At the r²SCAN linear response, Monte Carlo level, trigonal Cr2CCl2 (P-3m1) (transition: Néel) shows a Néel temperature from linear-response theory of 1258 K.